DFT results

When CF adsorbed on bare Ge(100), with buckled dimers (p(2×2)) (coverage 0.78 per nm², intact) is calculated with r²SCAN+rVV10 (remark: at best metastable, as a reacted form is lower in r2SCAN+rVV10), the shortest bond from adsorbate C to surface Ge is 2.02 Å and the largest Δr(C–F) upon adsorption is 0.080 Å.